Simulation summary

formula, space group, case, theory, result
MgYNiCu, F-43m, "Cd substituting for Mg, 1 in 8", r2SCAN meta-GGA, N(E) within ~0.4 eV of EF 0.648 states/eV per atom
UPtAu4 intermetallic, "F-43m, No. 216", -, DFT (PBEsol), N(E) within ~0.4 eV of EF 1.700 states/eV per atom; spin polarization near EF 67.83 %; maximum local spin moment 2.068 μ_B